In8Te3Se4S [P3m1], Bi_Se center (site 3 of 4), 1/12 substitution by DD-r²SCANH => computed ε(lowest unoccupied) − ε(highest occupied) 0.275 eV, maximum local spin moment 0.204 μB
Sr2Cu2In2Se3S3 [Cm] by HSE06 => computed Eg 1.26 eV
CoPt5Ni4 (110) surface [P4/mmm], film 3.8 angstroms in thickness by SevenNet-0 (machine-learned potential) => surface energy per unit area 1.94 J/m2
LuSBr [Pmmn], Vac_S^0 center, supercell of 24 atoms by HSE06+D3(BJ) => computed maximum bandgap in the neighbourhood of the Fermi energy 2.538 eV, computed ε(lowest unoccupied) − ε(highest occupied) 1.254 eV
Li2BaGeO4 [I-42m], Ga_Ge center, 25% Ga doping by r2SCAN => net magnetic moment of the simulation cell (spin only) 1 μB, maximum local spin moment 0.189 μB
FeCo3Ni8 (10-10) surface [P-31m], film 7.4 angstroms in thickness by PBEsol => magnetic moment 1.10 Bohr magnetons per atom
ordered CdS0.4Se0.6 (100) surface [I-4m2], film 8.5 angstroms in thickness by Stillinger-Weber (force field) => surface energy per unit area 0.83 J/m2
SrTa2O6 [P4/mmm], Hf substituting for Ta, 1 in 8 by HSE06 (remark: doubtful: it includes the strain energy of another functional's geometry) => energy of substitution 1.37 eV